Calculated properties

| Formula | Symmetry | System | Method | Remark | Result |
|---|---|---|---|---|---|
| decomposition of adsorbed CH3OH to adsorbed CH2OH and adsorbed H on silicon-terminated HfSi(210) (indexed with b < c < a) | - | - | RPBE//rev-vdW-DF2 | - | activation energy (E_a) relative to the adsorbed reactant state 1.53 eV; apparent activation barrier, referenced to the gas-phase reactant 0.92 eV |
| 4H-SiC | P63mc | N on C's site next to S on C's site, 4H polytype, charge +1, on the C site with 4 Si at 1.88 to 1.90 Å and the C site with 4 Si at 1.89 Å | r2SCAN meta-GGA | - | Bader charge of one Si atom 3.6 Å from the defect center 2.71 e; C Bader charge averaged over 2 atoms located 4.0 Å from the center of the defect -2.73 e; Bader charge of one C atom 4.1 Å from the defect center -2.73 e; Bader charge of one Si atom 4.4 Å from the defect center 2.74 e; Bader charge of one C atom 4.5 Å from the defect center -2.69 e |
| wurtzite GaN | P6_3mc, #186 | zinc-for-gallium substitution paired with an iron-for-gallium substitution, charge -1, spin 5/2, about Cs symmetry, nucleus: N with 2 Ga at 1.91 Å, 1 Fe at 1.92 Å and 1 Zn at 2.03 Å, 1.92 Å from the atom with the most spin | PBEsol on HSE06 geometries | - | a_iso(¹⁴N) 4.67 MHz; dipolar hyperfine coupling T of ¹⁴N (A∥ = A_iso + 2T) 0.81 MHz; net spin within the atom's Voronoi cell 0.250 electrons |
| Al7BN8 | Cm | Cr on B's site, an ordered alloy, in the growth that favours it most, with chemical potentials relative to the elements of -0.72 eV for Cr and -1.72 eV for B | r2SCAN with HSE06 band edges | the host itself is unstable; the chemical potentials are unsure; not checked against measurements | ΔE_f(q = +2) with the Fermi energy at the VBM -3.67 eV; ΔE_f(q = +1) with the Fermi energy at the VBM -3.21 eV; ΔE_f(q = 0) with the Fermi energy at the VBM -0.83 eV; ΔE_f(q = -1) with the Fermi energy at the VBM 2.54 eV; ΔE_f(q = -2) with the Fermi energy at the VBM 7.25 eV; ΔE_f(q = -3) with the Fermi energy at the VBM 12.68 eV |
| otherwise H-covered AlN(0001) | - | reaction AlCH3(g) + NH2* → NH(AlH(CH3))* (insertion in a surface bond) at a surface Al atom, H on three top atoms in four, a neighbouring Al bears H, 1.00 nm² cell | RPBE//r2SCAN+rVV10 | not checked against measurements; the surface rearranged as it relaxed | E(product) − E(separated reactants) -2.74 eV |
| zinc-blende GaP | F-43m | O on P's site next to O on P's site, charge -2, C1 symmetry, local vibrational mode: the 2nd highest of 5, shared by the defect's O and O | HSE06 at r2SCAN's lattice | the cell may be too small | harmonic vibrational frequency (64-site supercell, single k-point) 505 cm⁻¹ |
| silyl-transfer reaction MoI4 + SiH2Cl2 → Mo(SiHCl2)I3 + HI in the gas phase | - | - | transition-state theory with Eckart tunneling on PBE0-D3(BJ)//ωB97X-D3(BJ) (ωB97X-V for some structures) | not checked against measurements | base-10 logarithm of the limiting high-pressure rate constant k_∞ in cm³ molecule⁻¹ s⁻¹ at 100 °C -27.5; base-10 logarithm of the limiting high-pressure rate constant k_∞ in cm³ molecule⁻¹ s⁻¹ at 200 °C -24.7; base-10 logarithm of the limiting high-pressure rate constant k_∞ in cm³ molecule⁻¹ s⁻¹ at 300 °C -22.9; base-10 logarithm of the limiting high-pressure rate constant k_∞ in cm³ molecule⁻¹ s⁻¹ at 400 °C -21.5 |
| a-ZnSnO3 | - | reaction Zn-O + H2O → Zn-OH + H-O of one molecule with one Zn-O bond, at one 1.98 Å bond picked for a low product, with the attacked Zn bonded to 5 O, and the leaving O to 2 Zn and 2 Sn at angles of 94°, 102° and 108° to the bond | r2SCAN on r2SCAN+rVV10 geometries | barely checked against measurements; a learned potential made the glass; other bonds change too; probably about 0.2 eV too low, to judge by coupled cluster on molecules; the search is unsure in glasses with a metal; the attacked bond doesn't fully break | saddle-point energy (isolated molecule + pristine glass taken as zero) 1.33 eV |
| elementary step CO2* → CO* + O* on CO-precovered Ru(10-15) (8.9 CO/nm²) | - | 1.35 nm² cell | r2SCAN+rVV10//rev-vdW-DF2 | the same calculation in rev-vdW-DF2 missed its lab check on clean surfaces' barriers; the layer rearranges into a higher form than its reference, and a lower one may exist; the search may have missed a lower arrangement of the layer | activation energy (E_a) relative to the adsorbed reactant state 0.80 eV; reverse reaction barrier with respect to separately adsorbed products 1.26 eV; change in apparent activation energy relative to the clean surface, both measured from the gas phase 0.92 eV |
| clean titanium (0001) surface | - | ordered monolayer of the thiol C12H26S (R-SH → RS* + ½ H2, R = dodecyl), 4.49 molecules per nm², 1 per cell | rev-vdW-DF2 | not checked against measurements; r2SCAN+rVV10's magnetism here may be an artefact | work function of the surface without the monolayer 4.58 eV |
| transition state for gas-phase ligand exchange between TiF4 and SiCl(CH3)3 to give TiClF3 and SiF(CH3)3 | - | singlet path | ωB97X-D3(BJ) | - | d(Ti–F) of the breaking bond 1.97 angstrom; Mayer bond index of the breaking Ti···F bond 0.43; d(Si–Cl) of the breaking bond 2.49 angstrom; Mayer bond index of the breaking Si···Cl bond 0.46; Ti···Cl separation in the nascent bond 2.36 angstrom; Mayer bond order of the developing titanium–chlorine bond 0.70 |
| gaseous SnF4(NMe3) | - | name: tetrafluoro(trimethylamine)tin | G0W0@ωB97X-D3(BJ)//ωB97X-D3(BJ) | not checked against measurements | E_B of occupied level 2 (numbered from the HOMO, degenerate levels grouped) 13.7 eV; E_B of occupied level 3 (numbered from the HOMO, degenerate levels grouped) 14.1 eV; E_B of occupied level 4 (numbered from the HOMO, degenerate levels grouped) 14.3 eV; E_B of occupied level 5 (numbered from the HOMO, degenerate levels grouped) 14.3 eV; E_B of occupied level 6 (numbered from the HOMO, degenerate levels grouped) 14.5 eV; E_B of occupied level 7 (numbered from the HOMO, degenerate levels grouped) 14.7 eV |
| ordered Hf0.5Zr0.5O2 | Pc, #7 | tungsten-for-hafnium substitution paired with a silicon-for-hafnium substitution, polar orthorhombic phase, Hf and Zr in alternate (001) planes, charge -1, spin 3/2, about C1 symmetry, nucleus: W with 6 O at 2.06 to 2.18 Å, part of the defect and with the most spin | DD-PBE0 on HSE06 geometries | transition-metal guests' couplings missed their lab check; the orbital term is left out, and may be large; the isotropic part lacks core polarization | axial hyperfine parameter b for ¹⁸³W (with A∥ = a + 2b) 2.58 MHz |
| O-vacancy defect in an a-Ga-Zn-O film composition of Ga:Zn = 2:1 (atomic) | - | 32 sampled sites that can trap electrons, Fermi level at the conduction band minimum | HSE06 (relaxed in HSE06) | a learned potential made the glass; not checked against measurements | percentage of sites whose stable charge state is +2 9 % |
| α-quartz SiO2 | - | potassium interstitial paired with a magnesium-for-silicon substitution, charge 0, spin 1/2, about C1 symmetry, nucleus: O with 2 Si at 1.64 to 1.66 Å and 1 K at 2.77 Å, 5.01 Å from the atom with the most spin | HSE06 hybrid DFT | HSE06, which gave the structure, may spread the hole too far | ¹⁷O principal hyperfine coupling constant (smallest in magnitude) -5.39 MHz; intermediate-magnitude principal value of the ¹⁷O hyperfine tensor -5.50 MHz; ¹⁷O principal hyperfine coupling constant (largest in magnitude) -10.7 MHz; core contribution to the ¹⁷O Fermi contact term 1.18 MHz |
| amorphous In-Ga oxide (In:Ga = 2:1) | - | In atom (bonded to 5 O; to 4 O without the defect; 3.59 Å from the defect) at an O vacancy holding two H (charge +2; as one H on metal and a hydroxyl; the missing O was bonded to 1 In and 2 Ga; nearest metals Ga at 1.8 Å, Ga at 2.0 Å, In at 2.6 Å, In at 3.3 Å and In at 3.3 Å) | r2SCAN meta-GGA | not checked against measurements; a learned potential made the glass; includes a lasting rearrangement of the glass; without the cell's charged background, about 0.2 eV higher per unit of positive charge; with the core hole its sign may differ | In 1s binding energy shift without final-state effects, relative to the In average in the defect-free film 0.48 eV; initial-state In 1s core-level binding energy shift relative to the same atom in the defect-free structure 0.29 eV |
| wurtzite-phase Al0.67Sc0.33N(0001) layer between two platinum (111) contacts held at the same potential | - | 8 cation planes thick, ordered alloy with zigzag chains of the rarer cation, fcc Pt strained to fit the film, abrupt single-domain model, polarized from bottom to top, with one added H atom in the layer of cation plane 4 from the bottom, one per 55 Å², neutral cell, planes counted from the interface that the polarization points away from | r2SCAN+rVV10 | not checked against measurements | avg. cation Bader charge, cation plane no. 1 2.23 e; avg. cation Bader charge, cation plane no. 2 2.23 e; avg. cation Bader charge, cation plane no. 3 2.23 e; avg. cation Bader charge, cation plane no. 4 2.23 e; avg. cation Bader charge, cation plane no. 5 2.23 e; avg. cation Bader charge, cation plane no. 6 2.22 e |
| protonolysis reaction MoCl2I3(g) + HI(g) → MoClI4(g) + HCl(g) | - | - | ωB97M-V//ωB97X-D3(BJ) | - | Eckart transmission coefficient for the highest-energy transition state at 100 °C 1.2; Eckart transmission coefficient for the highest-energy transition state at 200 °C 1.1; Eckart transmission coefficient for the highest-energy transition state at 300 °C 1.1; Eckart transmission coefficient for the highest-energy transition state at 400 °C 1.1 |
| initially bare Al(110), then modified (added O: 8.9 per nm²) | - | recoil ejection of Al from the surface, kick along the outward normal to the Al atom, which has 2 Al-Al and 4 Al-O bonds to the surface and lies 0.49 Å below the highest atom, 0.90 nm² cell at 0 K | r2SCAN molecular dynamics | not checked against measurements | estimated asymptotic outward kinetic energy of Al for an initial recoil energy of 15.51 eV 1.25 eV; estimated asymptotic outward kinetic energy of Al for an initial recoil energy of 18.77 eV 4.86 eV |
| β-Si3N4(0001) with 6.0 NH2 and 6.0 NH per nm² | - | band of the scissor of NH2 bonded to Hf (2 modes per cell) at the reacting site after the step N-Hf(NH2)(NEtMe)2* + NH3 → N-Hf(NH2)2(NEtMe)* + HNEtMe (earlier: Hf(NEtMe)4 binds at N-H and loses NEtMe as HNEtMe, then NH3 replaces the grafted group's NEtMe with NH2, releasing HNEtMe), 1.5 nm² cell | rev-vdW-DF2 | not checked against measurements; the product may have lower forms | out-of-plane IR intensity per cell 23 km/mol |
| pristine Mo(110) | - | band of the symmetric Mo-N stretch of NH2 bonded to two Mo (one mode per cell) at the reacting site before the step NH2* → NH* + H* (earlier: NH2 is adsorbed alone), 1.1 nm² cell | r2SCAN+rVV10 | such values missed their lab check in r2SCAN+rVV10 | ν̃_harm 515 cm⁻¹; harmonic frequency of the deuterated isotopologue (D replacing H) 488 cm⁻¹ |
| single Re atom adsorbed on Pt(111) | - | - | RPBE | the same calculation in r2SCAN+rVV10 missed its lab check on metal adatoms | adsorption energy referenced to the isolated gas-phase atom (negative if bound) -4.518 eV |
| 2-atom Nb nucleus on a substrate-free MoS2 monolayer with one S vacancy for every 16 top S sites | - | lowest form found, unreacted with the surface | rev-vdW-DF2 | the same calculation in r2SCAN+rVV10 missed its lab check; each separated part has a vacancy of its own; rests on an intact structure that is metastable against reacting with the surface; the flat form isn't level | binding energy per atom relative to isolated adatoms (positive = bound) -0.30 eV; detachment energy of one atom to an isolated adatom -0.60 eV |
| wet-etch step in which aqueous OH⁻ breaks the Si-H bond of the silicon model cluster SiH(SiH3)2-H | - | 2 further explicit waters, etchant at 1 mol/L, associative path | ωB97M-V/C-PCM//B3LYP-D4 | this method missed its lab check; no saddle was found, so a constrained structure stands in for it | G_rel(TS2) at 25 °C (Si–H bond rupture, isolated reactants = 0) 44.5 kJ mol⁻¹ |